DFT results

compound	space group	functional	shear modulus [GPa]	Young's modulus [GPa]
TaMnPt<sub>6</sub>	No. 123	r²SCAN	102	270